First-principles data

hydroxyl-covered monoclinic HfO2(-111) with OH densities of 2.3 nm⁻² (terminal) and 2.3 nm⁻² (bridging), S atom (bonded to 6 F) of intact adsorbed SF6, at a coverage of 0.76/nm² by r2SCAN+rVV10 → shortest S–F bond length 1.56 Å, maximum S–F bond length 1.60 Å, z − z(top heavy atom of the adsorbate-free surface) 1.9 Å